Computed values

RPBE ΔSCF on r2SCAN+rVV10 geometries gives a surface Ru atom (bonded to 9 Ru, and to Si of the adsorbate; level with the adsorbate-free surface's top heavy atom) beside reacted Si(nPr)Cl3 (split into C3H7Cl2Si (on Ru) and Cl (on Ru)) on bare Ru(0001) slab (coverage 0.99 per nm²) (remark: its lab check passed, but had no case like this; other products may be lower) a core-level Ru 3d5/2 binding energy (from the Fermi level, calibrated to one measured line) of 279.63 eV and a core-level Ru 3d5/2 binding-energy shift (relative to the substrate's own line) of -0.36 eV.